Simulation summary

According to WC, a nanosheet of Mo1 S3 Se1 W1 (uniaxially strained in-plane by +2%, normal to a shortest lattice vector) has a hole effective mass (harmonic mean over directions) of 2.708 m0.

According to MVS, tetragonal As2 Ca2 Cs1 K1 (P4mm, tetragonal) has a hole effective mass (harmonic mean over directions) of 0.990 m0 and a 50th-percentile optical transition energy of 4.673 eV.

At the PBEsol level, gurimite (barium orthovanadate) (ε_biax = -2% in the (0001) plane) shows a hole effective mass (harmonic mean over directions) of 2.150 m0, a ΔE vs. the undeformed cell of 5.526 meV per atom and an average of the two in-plane principal stresses (tension taken as positive) of -2.707 GPa.

At the LDA+SOC level, trigonal Al1 P1 S1 Sn1 (P3m1, trigonal) shows a hole effective mass (harmonic mean over directions) of 0.431 m0.

According to PBEsol, Mg2YPO6 (R3) has a hole effective mass (harmonic mean over directions) of 4.738 m0.

At the r²SCAN+rVV10 level, rhombohedral Ge4 S7 Sb2 (R3̄m, rhombohedral) (under uniaxial strain of -3% in the [11̄00] direction) (remark: doubtful: the gap is so narrow that the bands may be inverted) shows a hole effective mass (harmonic mean over directions) of 0.210 m0.

According to rVV10, thiourea (CH₄N₂S) phase VI (at a pressure of 2 GPa) has a hole effective mass (harmonic mean over directions) of 1.774 m0.

At the vdW-DF3-opt2 level, monoclinic Br8 C10 (P2₁/c, monoclinic) shows a hole effective mass (harmonic mean over directions) of 1.596 m0.